Calculated properties

With HSE06+D3, we obtain for PbF3 (Pmn21) a formation enthalpy of -2.1 eV per atom.